Calculated properties

La3Al3Ga2SnO14 (space group P321) by r²SCAN => electron effective mass 0.49 m_e
ordered Ba0.5Ca0.5Te2 (space group P4/nbm) by N12 => calculated band gap 0.2 eV
Co5FeTi7 (space group Cm) by EAM (force field) (remark: doubtful: it relaxed to a cell whose proportions differ from the given one's by over 8%) => transverse speed of sound in a polycrystal 2.768 km/s, elastic Debye temperature 380.6 K
NbRh (space group Pmma) by DFT-LDA => density of states within about 0.4 eV of the Fermi level 0.906 states/eV per atom
Hg2Cd4Se3Te3 (space group P3m1), Ag_Hg (next to 1 Se and 3 Te), site fraction 1/6 by r²SCAN => substitution energy 0.4 eV
GeSb2Se2Te2 (space group R-3m) by MACE-MPA-0 (machine-learned potential) => shear modulus (Hill average) 11.35 GPa, Young's modulus (Hill average) 31.36 GPa, elastic constant C11 64.03 GPa, elastic constant C12 30.62 GPa, elastic constant C13 37.97 GPa, elastic constant C33 56.13 GPa
Li3Au4 (space group Immm) by HSE => density of states within about 0.4 eV of the Fermi level 0.211 states/eV per atom
In3La5(1 0 1) (space group I4/mcm), slab thickness = 11.0 Å by HISS => calculated band gap 0.0 eV
ordered Ta0.5Nb0.5W7 (space group Cmmm), neutral V_W (site 3 of 6), 32-site supercell, all Δμ = 0 relative to the elemental phases by PET-OMAD-S (machine-learned potential) => formation energy 3.4 eV
Mo3VS6Se2 (space group P-6m2), Cl substituting for S (site 2 of 3), 1 in 18 by PBEsol+DMFT => largest lasting moment of a d shell in the paramagnet 0.624 μB, largest instantaneous moment of a d shell 1.909 μB
Ga4Co5Cr (space group P4/mmm) by GGA-PBEsol => density of states within about 0.2 eV of the Fermi level 0.621 states/eV per atom, spin polarisation near the Fermi level 51.58 %, shear modulus (Hill average) 80.37 GPa, Young's modulus (Hill average) 213.3 GPa, elastic constant C11 273.8 GPa, elastic constant C12 162.2 GPa
Al5Ti2(1 0 0) (space group C2/m), slab thickness = 5.7 Å by PBEsol+DMFT => largest lasting moment of a d shell in the paramagnet 0.591 μB, largest instantaneous moment of a d shell 1.787 μB, mass enhancement of the quasiparticles 1.363
LiAuH2 (space group R-3m) by PET-OMAD-S (machine-learned potential) (remark: without LO-TO splitting) => highest zone-center phonon 2027 cm-1
Ag4Pd5(1 0 0) (space group I4/mmm), slab thickness = 12.6 Å by r²SCAN => work function 4.5 eV
PtSn3S4Se4 (space group P1), neutral V_S (site 2 of 4), 24-site supercell, all Δμ = 0 relative to the elemental phases by DFT-LDA (remark: doubtful: it includes the strain energy of another functional's geometry) => formation energy 2.1 eV
Cu6Pt(11-20) (space group R-3), slab thickness = 10.2 Å by r²SCAN => work function 4.5 eV
ZnPt2Rh(1 0 0) (space group I4/mmm), slab thickness = 7.7 Å by r²SCAN => mean distance to the nearest neighbour 2.671 Å, distance between the film's outermost nuclei 5.790 Å, shortest distance between two atoms 2.649 Å
aluminum vanadate (space group Cmcm) by GGA-PBEsol => hole mass (harmonic mean over directions) 1.871 m_e, shear modulus (Hill average) 70.16 GPa, Young's modulus (Hill average) 174.6 GPa, highest zone-centre vibration of the computed cell 978.6 cm⁻¹, Poisson's ratio (Hill average) 0.244, longitudinal speed of sound in a polycrystal 7.551 km/s
Ag3CaSrBaO6 (space group Cm) by r²SCAN => density of states within about 0.4 eV of the Fermi level 0.156 states/eV per atom
AuPd4W (space group Pmmm) by HSE12 => calculated band gap 0.0 eV
V5Se8 (space group C2/m), neutral Se_V (site 1 of 3), 26-atom supercell, Se-rich conditions by SevenNet-0 (machine-learned potential) => formation energy 0.4 eV
ordered CaZn2In0.5Ga1.5 (space group C222), Sn_Zn (site 1 of 3), site fraction 1/12 by r²SCAN => density of states within about 0.4 eV of the Fermi level 0.283 states/eV per atom
AlAg3Au4 (space group P4/mmm), neutral Al_Au (12-fold site), 32 atoms/cell by r²SCAN => mean outward shift of the defect site's first shell of neighbours -0.026 Å, largest shift of a host atom 0.043 Å
Pt2Pd5Al (space group Pbam), neutral N interstitial, 32-atom cell by r²SCAN => largest shift of a host atom 0.380 Å